First-principles data

r2SCAN gives PdB11Si4 (P1) (far pair) a computed gap between filled and empty levels of 0.109 eV.
LDA gives Si-site Pd in cubic BaSi2 (1 in 16) a computed gap between filled and empty levels of 0.000 eV.
rVV10 predicts that PbCdSTe (Pmm2) has a computed gap between filled and empty levels of 0.000 eV.
HSE06 gives Au substituting for Mg in Mg2InSbN4 (Pmn21) (1 in 8) a computed gap between filled and empty levels of 0.984 eV, a net spin moment of the cell of 1 μB and a largest spin moment on one atom of 0.313 μB.
MS2 predicts that a neutral vacancy on the Ge sublattice (next to 1 Si and 3 Sn) in Si7Ge2Sn5 (Cm) (42-atom cell) has a computed gap between filled and empty levels of 0.000 eV.
r2SCAN predicts that O-site P (site 1 of 3) in WAlO4 (C2/m) (4.17% P) has a computed gap between filled and empty levels of 0.631 eV.
PBEsol predicts that Si-site As (site 6 of 6) in ordered Sn0.1Ge0.3Si0.6 (R3m) (1 in 42) has a computed gap between filled and empty levels of 0.000 eV.
HSE06 predicts that Zn-site Li (site 1 of 4) in Cd4Zn4S7Te (Pm) (1 in 8) has a computed gap between filled and empty levels of 0.000 eV.
LDA predicts that a neutral vacancy on the O sublattice (site 2 of 8) in MgCd2Zn5O8 (Pm) (32-atom cell) has a computed gap between filled and empty levels of 0.089 eV.
vdW-DF3-opt1 gives Te-site Pt in h-GaTe (1 in 16) a computed gap between filled and empty levels of 0.171 eV.
HSE06 predicts that Mg-site Ir in chalcopyrite MgSiP2 (1 in 10) has a computed gap between filled and empty levels of 0.497 eV, a net spin moment of the cell of 1 μB and a largest spin moment on one atom of 0.461 μB.
LDA gives Cd-site Pb in tetragonal Cu2CdGeSe4 (1 in 4) a computed gap between filled and empty levels of 0.000 eV.
GFN1-xTB (tight binding) predicts that TiPt4S10 (P-3m1) has a computed gap between filled and empty levels of 0.174 eV.
DD-r2SCANH gives a neutral vacancy on the Mg sublattice in ordered Mg0.5Hg0.5S (I-42d) (40-atom cell) a computed gap between filled and empty levels of 0.000 eV.
RS-DDH predicts that Y-site Sm in Y2C3N6 (C2/m) (1 in 6) has a computed gap between filled and empty levels of 2.955 eV, a net spin moment of the cell of 5 μB and a largest spin moment on one atom of 4.925 μB.
revTPSS predicts that O-site As (site 1 of 4) in MgNiP2O7 (C2) (1 in 21) has a computed gap between filled and empty levels of 0.866 eV.
r2SCAN predicts that Si-site Li (site 1 of 2) in FeSi2 (Cmce) (1 in 16) (remark: doubtful: the moment doesn't fit the electron count, so bands are partly filled on this k-mesh) has a computed gap between filled and empty levels of 0.000 eV.
BEEF-vdW predicts that In3AlP2Sb2 (Amm2) has a computed gap between filled and empty levels of 0.083 eV.
PBEsol+U gives Se substituting for V in CaV2O6 (C2/m) (1 in 6) a computed gap between filled and empty levels of 0.310 eV.
OFR2 predicts that a neutral vacancy on the Bi sublattice (site 1 of 2) in Bi2InFeO6 (R3) (30-atom cell) has a computed gap between filled and empty levels of 0.000 eV.
HSE06 gives S-site As (site 2 of 2) in CdHg3S2Te2 (R3m) (12.5% As) a computed gap between filled and empty levels of 0.000 eV.
r2SCAN+rVV10 gives neutral antisite S on the Mo sublattice in W3MoS2Te6 (Pmm2) (48-atom cell) a computed gap between filled and empty levels of 0.096 eV.
HSE06 gives Ga-site Ru in InGaAl2P4 (Pmm2) (1 in 4) a computed gap between filled and empty levels of 0.660 eV, a net spin moment of the cell of 1 μB and a largest spin moment on one atom of 0.519 μB.
PBEsol+D3 predicts that a neutral vacancy on the P sublattice (site 2 of 4) in ordered InP0.5As0.5 (Cm) (32-atom cell) has a computed gap between filled and empty levels of 0.000 eV.
BEEF-vdW predicts that Se-site Pd (site 1 of 2) in gamma-InSe (25% Pd) has a computed gap between filled and empty levels of 0.000 eV.
WC gives O-site Se (next to 1 Ni and 2 W) in monoclinic NiWO4 (1 in 16) (remark: not the ground state) a computed gap between filled and empty levels of 0.126 eV.
HSE06 predicts that As substituting for S (site 2 of 2) in Cd2Zn2S3Se (Fmm2) (1 in 12) has a computed gap between filled and empty levels of 0.863 eV, a net spin moment of the cell of 1 μB and a largest spin moment on one atom of 0.339 μB.
LDA gives CaAl2As2 (R-3m) a computed gap between filled and empty levels of 0.165 eV.
HSE06 predicts that a neutral vacancy on the O sublattice (site 1 of 4) in NaNpCO5 (Pmn21) (32-atom cell) has a computed gap between filled and empty levels of 3.697 eV, a net spin moment of the cell of 8 μB and a largest spin moment on one atom of 1.564 μB.
revTPSS gives CdHg3S4 (I-42m) a computed gap between filled and empty levels of 0.000 eV.
PBEsol gives a neutral vacancy on the As sublattice in GaAl3P3As (Pm) (32-atom cell) a computed gap between filled and empty levels of 0.000 eV.
LDA predicts that P substituting for O (next to 2 Ta) in Ca2Ta2O7 (Fd-3m) (1 in 28) has a computed gap between filled and empty levels of 0.000 eV.